- C2Hf2N5Ti5 (space group P-1), neutral N vacancy (next to 6 Ti), 28-atom supercell: LDA density of states within about 0.4 eV of the Fermi energy 0.360 states/eV per atom
- Co2NiSe4 (space group C2/m), (010) facet, film thickness 5.3 Å: LDA (remark: doubtful: it includes the strain energy of another functional's geometry) surface energy γ 0.87 J/m²
- Fe3Ga2 (space group R-3m), (10-11) surface, 10.1 Å film: r2SCAN density of states within about 0.2 eV of the Fermi energy 0.467 states/eV per atom, DOS spin polarization near EF -23.46 %, largest atomic spin magnetic moment 2.953 μ_B
- IrMnNbRu (space group F-43m): PBEsol θD^el 376.3 K
- CuSbTi (space group I4/mmm), neutral Cu self-interstitial, 30-atom supercell: HSE06 density of states within about 0.4 eV of the Fermi energy 0.450 states/eV per atom
- CdMg5S6 (space group C2/m), (010) facet, film thickness 11.1 Å: PBEsol VBM depth below vacuum 4.97 eV
- InAl4As3Sb2 (space group C2): PBEsol aggregate compressional wave velocity VP 4.869 km s⁻¹, transverse wave speed cT in a polycrystalline solid 2.711 km s⁻¹, θD^el 302.6 K
- Ga2MgZn6 (space group Immm), neutral Ga vacancy, pure-element reservoirs, 27-atom supercell: PBEsol formation energy 0.15 eV
- CGe3Sn2 (space group Cm), Si incorporated on the Ge sublattice (next to 1 Ge and 3 Sn), 1 out of 18: PBEsol density of states within about 0.4 eV of the Fermi energy 0.085 states/eV per atom
- NbWSi2C4 (space group P3m1), (11-20) surface, 7.8 Å film: r2SCAN surface energy γ 1.94 J/m²
- CuAlTe2 (space group I-42d): PBEsol cell volume per atom 26.9 Å3/atom
- D019 MoCo3 (space group P63/mmc), Re substituting for Mo, 25% Re: PBEsol a-axis lattice constant 5.032 Å, lattice parameter c 4.027 Å, mean dopant-site bond length (CN = 12) 2.504 Å, volumetric strain based on volume per atom -0.348 %
- Al7CoPd4 (space group Amm2), pair arrangement: intermediate: r2SCAN d_min(Co–Co) 4.111 Å
- Au5Cu3 (space group Amm2): BEEF-vdW (remark: doubtful: it includes the strain energy of another functional's geometry) E_form 0.02 eV per atom
- CrIr2Rh (space group Ama2), Ru substituting for Rh, 1 in 8: PBEsol density of states within about 0.4 eV of the Fermi energy 0.888 states/eV per atom, net spin magnetization integrated over the cell 0.004 μ_B, largest atomic spin magnetic moment 0.001 μ_B
- Ti2Rh (space group Cmcm), (001) surface, 4.3 Å film: HSE06 workfunction 4.15 eV